DFT-HSE06 gives AuTaZn2 (Fm-3m) an E_form of 0.20 eV per atom. DFT-PBEsol gives Hf2PbS6Sr (Imm2) an E_form of -1.48 eV per atom. DFT-PBEsol gives Hf2NiRu (P4/mmm) an E_form of -0.57 eV per atom. mBEEF gives Ca2Sb2Sr (P-3m1) an E_form of -1.13 eV per atom. PET-OMat-S (machine-learned potential) predicts that BaS4W (I41/a) has an E_form of -1.04 eV per atom. DFT-r2SCAN gives Ge2MoTi2 (C2/m) an E_form of -0.21 eV per atom. DFT (LDA) predicts that CGe4Pb (P3m1) has an E_form of 0.48 eV per atom. DFT-r2SCAN predicts that CdHgSe6Zn4 (P3m1) has an E_form of -0.70 eV per atom. DFT-HSE06 gives AuGa3La (I4mm) an E_form of -0.74 eV per atom. r²SCAN+D4 predicts that CN4Na4Si (C2/m) (remark: doubtful: it includes the strain energy of another functional's geometry) has an E_form of -0.41 eV per atom. DFT-HSE06 predicts that Ge3Se (Cmcm) has an E_form of 0.30 eV per atom. DFT-PBEsol predicts that MgMoO4 (Cmcm) has an E_form of -2.33 eV per atom. When MgMoO4 (C2/m) is measured, the formation enthalpy is -1400.8 kJ/mol, or -2.4197 eV/atom (298 K). DFT-r2SCAN predicts that CdSSeTeZn2 (C2) has an E_form of -0.73 eV per atom. rev-vdW-DF2 predicts that Ta4Rh (I4/m) has an E_form of -0.24 eV per atom. MACE-MPA-0 (machine-learned potential) predicts that AlPdPt2 (Fmmm) has an E_form of -0.69 eV per atom. DFT-r2SCAN predicts that Hf2TaIrO8 (Cmm2) has an E_form of -2.88 eV per atom. DFT-HSE06 predicts that La2LiO2S4Ta (P1) (remark: doubtful: it includes the strain energy of another functional's geometry) has an E_form of -2.31 eV per atom. r²SCAN+rVV10+SOC predicts that C4HgMgN4S4 (I-4) (remark: doubtful: it relaxed to a cell whose proportions differ from the given one's by over 8%) has an E_form of -0.12 eV per atom. DFT-r2SCAN gives Nb3Ru (Immm) an E_form of -0.23 eV per atom. PET-MAD-S 1.6 (machine-learned potential) gives As4Ga3In2Sb (R3m) an E_form of -0.35 eV per atom. optB88-vdW gives Ru2Ta2W3 (R-3m) (remark: doubtful: it includes the strain energy of another functional's geometry) an E_form of -0.04 eV per atom. SOGGA11 predicts that NbSbW2 (P42/mmc) has an E_form of 0.13 eV per atom. PET-OMAD-S (machine-learned potential) gives Ir3In2Al (P4/mmm) an E_form of -0.33 eV per atom. MACE-MPA-0 (machine-learned potential) gives O4ScTa (I-4m2) an E_form of -3.37 eV per atom. MACE-MPA-0 (machine-learned potential) gives TaAgNiCu (I-4m2) an E_form of 0.20 eV per atom. MACE-MPA-0 (machine-learned potential) gives Sc2Te2S (R-3m) (remark: doubtful: it includes the strain energy of another functional's geometry) an E_form of -1.36 eV per atom. TPSS predicts that Al2CaSe4 (Cccm) (remark: doubtful: it includes the strain energy of another functional's geometry) has an E_form of -1.28 eV per atom. AM05 gives NiPtSi (P3m1) an E_form of -0.60 eV per atom. DFT-PBEsol gives Ge7SiSn2 (Cm) an E_form of 0.04 eV per atom. DFT-r2SCAN predicts that CsF5KRb3 (Cm) has an E_form of -2.87 eV per atom. AM05 predicts that Ba2BiK2Sb (P-4m2) (SL with (m, n) = (1, 1)) (remark: doubtful: it includes the strain energy of another functional's geometry) has an E_form of -0.69 eV per atom. DFT-r2SCAN gives GdSSn (P4/nmm) an E_form of -1.22 eV per atom.